Simulation summary

* bare NiSi(010), in the setting Pnma, whose b is the shortest axis, recoil ejection of Ni from the surface, surface-normal outward recoil, Er = 7.637 eV, Ni with 3 Ni-Ni / 4 Ni-Si bonds to the surface, 0.03 Å below the topmost atom, lateral cell 1.13 nm², 0 K, one trajectory: r2SCAN molecular dynamics height gained by the nickel atom after 109.9 fs 3.54 Å, height gained by the nickel atom after 141.7 fs 4.02 Å, height gained by the nickel atom after 185.42 fs 4.51 Å